crystal & symmetry & system & method & remark & isotropic ²⁷Al hyperfine coupling a [MHz] & axial ²⁷Al hyperfine coupling b (A∥ = a + 2b) [MHz] \\
\hline
alpha-Al$_2$O$_3$ & R$\bar{3}$c, rhombohedral & O-site vacancy neighboring a C substitutional on O, charge -1, spin 1/2, about C1 symmetry, nucleus: Al with 5 O at 1.89 to 2.08 Å and 1 C at 1.91 Å, 5.68 Å from the atom with the most spin & r2SCAN on HSE06 geometries & the isotropic part lacks core polarization & 115 & 6.09 \\